We ran the RPA on the bulk modulus (on r2SCAN's orbitals) on Ca1 Hf2 O6 Sr1 [No. 26] and found that its bulk modulus K calculated within the RPA is 171 GPa.
We ran the RPA on the bulk modulus (on r2SCAN's orbitals) on Mo1 Os8 Re1 [No. 38] and found that its bulk modulus K calculated within the RPA is 403 GPa.
When Ge1 Pd1 Sc2 [No. 11] is calculated with the RPA on the bulk modulus (on r2SCAN's orbitals), the bulk modulus K calculated within the RPA is 104 GPa.
When Sc4O5 [I4/m] is calculated with the RPA on the bulk modulus (on r2SCAN's orbitals), the bulk modulus K calculated within the RPA is 170 GPa.
We ran the RPA on the bulk modulus (on r2SCAN's orbitals) on hexagonal TiB<sub>2</sub> and found that its bulk modulus K calculated within the RPA is 252 GPa. When it is measured, the bulk modulus is 246 GPa (ceramic, average over several tests, plate impact tests).
We ran the RPA on the bulk modulus (on r2SCAN's orbitals) on Al9 Co2 [No. 14] and found that its bulk modulus K calculated within the RPA is 98 GPa.
When Rh3Sn [Pmmn] is calculated with the RPA on the bulk modulus (on r2SCAN's orbitals), the bulk modulus K calculated within the RPA is 220 GPa.
We ran the RPA on the bulk modulus (on r2SCAN's orbitals) on Hg1 Rh1 Y1 Zn3 [No. 160] and found that its bulk modulus K calculated within the RPA is 109 GPa.